DFT results

compound, symmetry, case, theory, result
Er2 Rb3 S6 Tb1, No. 12, -, r²SCAN+rVV10, "electrons per atom (filled shells, Rb 4p) 6.0; band centre from the valence band top (filled shells, Rb 4p) -10.18 eV; electrons per atom (filled shells, Tb 5d) 1.8; electrons per atom (filled shells, Er 5d) 1.8; electrons per atom (filled shells, S 3p) 4.9; band centre from the valence band top (filled shells, S 3p) -1.47 eV"
Ag4 Al7 Ca3, No. 12, -, DFT (r2SCAN), plasma frequency 3.99 eV; rms Fermi velocity 5.77 ×10⁵ m/s; resistivity times mean free path 19.4 ×10⁻¹⁶ Ω m²; lowest plasma frequency 3.26 eV; highest plasma frequency 4.99 eV; resistivity times mean free path along best axis 13.5 ×10⁻¹⁶ Ω m²
FeTa2O6, P42/mnm, -, r²SCAN+U, electron density of states mass 2.1 m_e; effective density of conduction states at 300 K 7.4e+19 per cm³; distance to the next conduction band of its spin 0.06 eV; hole mass 22 m_e; hole density of states mass 28 m_e; effective density of valence states at 300 K 3.7e+21 per cm³
Ni2 Rh3 Sr1, No. 191, -, DFT (r2SCAN), permittivity at 633 nm (ε1) -15; permittivity at 633 nm (ε2) 25
Bi2 Cu1 S5 Sb1, No. 36, 121Sb Mössbauer effect, DFT (r2SCAN), isomer shift against InSb (Sb) -6.49 mm/s; quadrupole coupling (Sb) 4.95 mm/s; field gradient Vzz (Sb) -11.3 ×10²¹ V/m²; field gradient's asymmetry (Sb) 0.05
CaMg2WO6, R3, -, DFT (r2SCAN), formation energy -2.83 eV per atom
Ag7 In2 Mg3, No. 139, -, DFT (r2SCAN), absorption of a small sphere in water (400 to 700 nm) 15 μm²/μm³; absorption of a small sphere in water (700 to 1350 nm) 4.0 μm²/μm³
Ge1 Te1, No. 156, -, r²SCAN+rVV10, mean Bader charge (Ge) 0.36 e; mean Bader charge (Te) -0.36 e
InSn3Te4, P4/mmm, -, r²SCAN+rVV10, wavelength (dip in reflectance) 500 nm; reflectance (dip in reflectance) 65 %
Ag1 I1 Mn1 O6, No. 149, -, DFT (r2SCAN), magnetic moment 0.00 μB per atom
VFeRh14, P4/mmm, -, DFT (r2SCAN), formation energy -0.12 eV per atom
At2 Hg5, No. 12, -, r²SCAN+rVV10, formation energy -0.09 eV per atom
O3 Pd1 Zn1, No. 148, -, r²SCAN with spin–orbit coupling, valence spin splitting 0.00 meV; valence spin splitting coefficient α 0.00 eV Å; conduction spin splitting 0.00 meV; conduction spin splitting coefficient α 0.00 eV Å
Ba2 Pa1 S6 Tl3, No. 12, -, r²SCAN+rVV10, elastic constant (C44) 17.5 GPa; elastic constant (C55) 22.5 GPa; elastic constant (C66) 18.0 GPa; elastic constant (C15) -6.3 GPa; elastic constant (C25) 7.0 GPa; elastic constant (C35) 1.0 GPa
Al1 Ni5 Se2, No. 139, -, r²SCAN+rVV10, log moment slope with log volume 2.35; hydrostatic bulk modulus 51.7 GPa
Fe1 Ni1 O6 Si2, No. 15, -, r²SCAN+U, bulk over shear modulus 1.78; longitudinal sound speed 6.73 km/s; transverse sound speed 3.81 km/s; mean sound speed 4.24 km/s; Debye temperature 578 K; minimum lattice thermal conductivity 1.7 W/(m K)
Cu6 I1 Lu1 O8, No. 225, -, DFT (r2SCAN), site moments (Cu) 0.45 μB; site moments (I) 0.07 μB; site moments (O) 0.14 μB
Ca4 Co7 Fe1 O24 Sr4, No. 8, -, r²SCAN+U, field gradient Vzz (Fe) 4.83 ×10²¹ V/m²; field gradient's asymmetry (Fe) 0.10
B2 Ga1 Ru5 Sc2, No. 127, 99Ru Mössbauer effect, DFT (r2SCAN), mean isomer shift against Ru metal -0.25 mm/s
Hf2ZnAl3, R-3m, -, DFT (r2SCAN), shear modulus 107 GPa; Young's modulus 250 GPa; Poisson ratio 0.17; density 8.30 g/cm³; hydrostatic bulk modulus 128 GPa; universal anisotropy index 0.02
Y2Fe3Al, P63/mmc, -, DFT (r2SCAN), interband ε2 (3 eV) 15; interband ε2 (5 eV) 5.4
BaSr2Hf2O7, I4/mmm, -, DFT (r2SCAN), distance to the next valence band 0.00 eV
Cs8Sb2Po, Immm, -, r²SCAN+rVV10, mean Bader charge (Cs) 0.65 e; mean Bader charge (Sb) -1.89 e; mean Bader charge (Po) -1.44 e
RbK2PuF6, P21/c, -, r²SCAN+U, magnetisation 0.28 T